Computed values

DFT-PBE run on AlN (Fm-3m, no. 225), keeping the TiN lattice finished: VRH shear modulus G = 130.0 GPa, Hill Young's modulus EH = 300.5 GPa, C11 = 206.9 GPa, C12 = 114.9 GPa, C44 = 252.2 GPa; vs experiment: unstrained AlN (P63mc): shear modulus = 131 GPa (ceramic, average over several tests, plate impact tests); unstrained AlN (phase not stated): Young's modulus = 352 GPa (ceramic, 298 K, dense single-phase)
PET-OMat-S+D3(BJ) (machine-learned potential) run on ordered Mg0.5Zn0.5Se (P3m1, no. 156) finished: VRH shear modulus G = 19.01 GPa, Hill Young's modulus EH = 51.16 GPa, relative energy E_rel (reference: R3m structure) = 1.02 meV per atom, νH = 0.346, longitudinal sound speed in the polycrystalline material = 4.363 km s⁻¹, polycrystalline transverse sound velocity = 2.119 km s⁻¹
DFT (LDA) run on ordered PbS0.25Se0.75 (Pmm2, no. 25) (remark: doubtful) finished: VRH shear modulus G = 33.16 GPa, Hill Young's modulus EH = 84.25 GPa, νH = 0.270
MACE-MPA-0 (machine-learned potential) run on SnS2O6 (Pa-3) finished: VRH shear modulus G = 25.99 GPa, Hill Young's modulus EH = 67.97 GPa, C11 = 79.06 GPa, C12 = 48.73 GPa, C44 = 37.29 GPa, νH = 0.307
SevenNet-0+D3(BJ) (machine-learned potential) run on GaSBr (Pmmn) finished: VRH shear modulus G = 16.39 GPa, Hill Young's modulus EH = 40.76 GPa, νH = 0.243
PET-OMAD-S (machine-learned potential) run on Ga2NP (P3m1, no. 156) finished: VRH shear modulus G = 55.02 GPa, Hill Young's modulus EH = 141.2 GPa, C11 = 174.9 GPa, C12 = 68.32 GPa, C13 = 63.61 GPa, C33 = 244.2 GPa
PET-MAD-S 1.6+D3(BJ) (machine-learned potential) run on ScB7N8 (Cm, no. 8) finished: VRH shear modulus G = 81.15 GPa, Hill Young's modulus EH = 206.2 GPa, νH = 0.271
PW91 run on rock-salt SnS (Fm-3m) finished: VRH shear modulus G = 31.82 GPa, Hill Young's modulus EH = 80.22 GPa, C11 = 134.6 GPa, C12 = 16.44 GPa, C44 = 20.47 GPa, νH = 0.261; vs experiment: SnS (Pnma): shear modulus = 14.5 GPa (ultrasonic pulse echo), Young's modulus = 39.6 GPa (ultrasonic pulse echo), Poisson's ratio = 0.37 (ultrasonic pulse echo)
MACE-MPA-0 (machine-learned potential) run on ordered Ta0.5Nb0.5C (Imma, no. 74) finished: VRH shear modulus G = 198.8 GPa, Hill Young's modulus EH = 503.9 GPa, frequency of the highest optical mode at Γ in the computed cell = 678.0 cm⁻¹, configurational energy (P4/mmm ordering taken as zero) = -0.863 meV per atom
PET-MAD-S 1.6 (machine-learned potential) run on In2GaP3 (I-4m2) finished: VRH shear modulus G = 37.01 GPa, Hill Young's modulus EH = 94.12 GPa, C11 = 124.0 GPa, C12 = 27.87 GPa, C13 = 52.60 GPa, C33 = 103.7 GPa
DFT (LDA) run on ordered InGa0.5Al0.5O3 (P-6m2, no. 187) finished: VRH shear modulus G = 88.18 GPa, Hill Young's modulus EH = 231.7 GPa, C11 = 310.2 GPa, C12 = 166.8 GPa, C13 = 147.5 GPa
SevenNet-0+D3(BJ) (machine-learned potential) run on MgMnSe2 (P-4m2) finished: VRH shear modulus G = 11.08 GPa, Hill Young's modulus EH = 30.76 GPa, frequency of the highest optical mode at Γ in the computed cell = 254.8 cm⁻¹, νH = 0.388, longitudinal sound speed in the polycrystalline material = 3.954 km s⁻¹, polycrystalline transverse sound velocity = 1.690 km s⁻¹
MACE-MPA-0 (machine-learned potential) run on TiAg (Pm-3m), on the lattice of LuAg finished: VRH shear modulus G = 13.11 GPa, Hill Young's modulus EH = 32.47 GPa, C11 = 25.50 GPa, C12 = 18.33 GPa, C44 = 28.72 GPa, νH = 0.239
PET-OMat-S (machine-learned potential) run on Pd2NCl (P-4m2, no. 115), keeping the Pt2NCl lattice finished: VRH shear modulus G = 16.76 GPa, Hill Young's modulus EH = 47.46 GPa, C11 = 143.7 GPa, C12 = 38.31 GPa, C13 = 79.21 GPa, C33 = 197.9 GPa
SevenNet-l3i5 (machine-learned potential) run on ordered K0.5Na0.5TaO3 (P4/mmm, no. 123) finished: VRH shear modulus G = 105.7 GPa, Hill Young's modulus EH = 267.4 GPa, C11 = 418.1 GPa, C12 = 75.96 GPa, C13 = 73.22 GPa, C33 = 423.2 GPa
PET-MAD-S 1.6 (machine-learned potential) run on ordered Sc0.5Ga0.5N (R-3m, no. 166) finished: VRH shear modulus G = 111.6 GPa, Hill Young's modulus EH = 287.9 GPa, C11 = 445.7 GPa, C12 = 145.5 GPa, C13 = 107.3 GPa, C33 = 441.1 GPa